DFT results

Task: estimate the TASK result for AgZnVS2O2 (C2, monoclinic).
Answer: mh* (harmonic average over directions) 0.801 m₀

Task: estimate the r2SCAN result for Al4P2AsSb (Pmm2, orthorhombic).
Answer: mh* (harmonic average over directions) 0.365 m₀

Task: estimate the EV93 result for Ca2OsO6 (P-3, trigonal) (remark: doubtful).
Answer: mh* (harmonic average over directions) 2.587 m₀

Task: estimate the r2SCAN result for Y2Si2Se7 (C2/m, monoclinic).
Answer: mh* (harmonic average over directions) 0.589 m₀

Q: What does TASK give for Lu2IClBr4 (P1) (remark: doubtful)?
A: The mh* (harmonic average over directions) is 2.179 m₀.

Task: estimate the r2SCAN+rVV10 result for lithium hexafluoroplumbate(IV) (P-31m, trigonal) (remark: doubtful).
Answer: mh* (harmonic average over directions) 5.294 m₀

Task: estimate the r2SCAN result for Pb8SSe3Te4 (R-3m, rhombohedral).
Answer: mh* (harmonic average over directions) 0.128 m₀

Q: What does HSE06+D3(BJ) give for MgVI3Br (C2/m, monoclinic)?
A: The mh* (harmonic average over directions) is 2.052 m₀, the Voigt–Reuss–Hill shear modulus is 13.70 GPa, the aggregate Young's modulus Y (VRH) is 34.32 GPa, the highest Γ-point phonon frequency of the simulation cell is 271.3 cm^-1, the maximum spin magnetic moment on a single atom is 2.782 Bohr magnetons and the MgVI4–MgVBr4 mixing energy (P2/m endmembers as reference) is 10.62 meV per atom.

Task: estimate the rVV10 result for Ir4SeS3F4 (R3m, rhombohedral).
Answer: mh* (harmonic average over directions) 0.955 m₀, Voigt–Reuss–Hill shear modulus 24.72 GPa, aggregate Young's modulus Y (VRH) 64.83 GPa, C11 168.6 GPa, C12 59.69 GPa and C13 27.46 GPa

Q: What does HSE06 give for Pb5S2Se3 (Immm, orthorhombic) (remark: doubtful)?
A: The mh* (harmonic average over directions) is 0.137 m₀.

Task: estimate the PBEsol result for LaAuSO2 (P2_1, monoclinic).
Answer: mh* (harmonic average over directions) 1.222 m₀, highest Γ-point phonon frequency of the simulation cell 572.4 cm^-1 and LaAuO3–LaAuS3 mixing energy (P21/m endmembers as reference) 194.9 meV per atom

Q: What does r2SCAN give for Li3Ba2SrP3 (R32)?
A: The mh* (harmonic average over directions) is 0.278 m₀, the highest Γ-point phonon frequency of the simulation cell is 391.5 cm^-1 and the LiSrP–LiBaP mixing energy (P-6m2 endmembers as reference) is 8.100 meV per atom.